- Ir(111) (clean surface), Cl atom (in Cl4Ta; bonded to Ta) of the adsorbed product of the step TaCl5 → TaCl4* + Cl*, adsorbed at an areal density of 0.98/nm²: PBEsol ΔSCF on r2SCAN+rVV10 geometries (remark: its lab check passed, but had no case like this; the product may have lower forms) Cl 2p3/2 XPS peak position on a Fermi-referenced binding-energy scale calibrated with one measured line 198.50 eV
- Ru(0001) (clean surface), Cl atom (bonded to Si, and to Ru of the surface) of intact adsorbed SiCl2, adsorbed at an areal density of 0.99/nm²: PBEsol ΔSCF on r2SCAN+rVV10 geometries (remark: its lab check passed, but had no case like this; at best metastable, as a reacted form is lower) Cl 2p3/2 XPS peak position on a Fermi-referenced binding-energy scale calibrated with one measured line 198.76 eV